Computed values

We ran G0W0@ωB97X-D3(BJ)//ωB97X-D3(BJ) on gaseous PhNO2 (name: nitrobenzene) (remark: not checked against measurements) and found that its binding energy of occupied level 15, counted from the highest, with levels of like energy grouped is 20.6 eV, its binding energy of occupied level 16, counted from the highest, with levels of like energy grouped is 22.5 eV, its binding energy of occupied level 17, counted from the highest, with levels of like energy grouped is 24.5 eV, its binding energy of occupied level 18, counted from the highest, with levels of like energy grouped is 25.3 eV, its binding energy of occupied level 19, counted from the highest, with levels of like energy grouped is 27.6 eV and its binding energy of occupied level 20, counted from the highest, with levels of like energy grouped is 32.1 eV.
When gaseous AsMe2Ph (name: dimethyl(phenyl)arsine) is calculated with G0W0@ωB97X-D3(BJ)//ωB97X-D3(BJ) (remark: not checked against measurements), the binding energy of occupied level 15, counted from the highest, with levels of like energy grouped is 22.1 eV, the binding energy of occupied level 16, counted from the highest, with levels of like energy grouped is 22.8 eV, the binding energy of occupied level 17, counted from the highest, with levels of like energy grouped is 23.5 eV, the binding energy of occupied level 18, counted from the highest, with levels of like energy grouped is 23.7 eV and the binding energy of occupied level 19, counted from the highest, with levels of like energy grouped is 26.3 eV.